## ordered AgBr$_{0.25}$Cl$_{0.25}$I$_{0.5}$ [I4mm, tetragonal], freestanding sheet, thickness 1 layer
PBE+D3(BJ) results
formation energy: -0.3 eV/atom

## CdBrI [P3m1]
PET-OMAD-S (machine-learned potential) results
remark: doubtful: it includes the strain energy of another functional's geometry
formation energy: -0.8 eV/atom

## SnGe4 [C2/m]
MACE-MPA-0 (machine-learned potential) results
formation energy: 0.0 eV/atom

## ordered Ta$_{0.5}$Nb$_{0.5}$V$_2$N$_3$ [Amm2, orthorhombic]
PET-OMAD-S (machine-learned potential) results
formation energy: -1.3 eV/atom

## TiSi$_3$C$_4$ [P3m1, trigonal]
AM05 results
remark: doubtful: it includes the strain energy of another functional's geometry
formation energy: -0.1 eV/atom

## ordered Hf$_{0.5}$Ti$_{0.5}$GeSi [F222, orthorhombic]
GGA-PBE results
formation energy: -0.4 eV/atom

## ordered Hf$_{0.125}$Zr$_{0.125}$Ti$_{0.75}$Si [Cmmm, orthorhombic]
MACE-MPA-0 (machine-learned potential) results
formation energy: -0.5 eV/atom

## ordered W$_{0.5}$Mo$_{0.5}$Si$_2$ [C2/m, monoclinic]
RPBE results
remark: doubtful: it includes the strain energy of another functional's geometry
formation energy: -0.4 eV/atom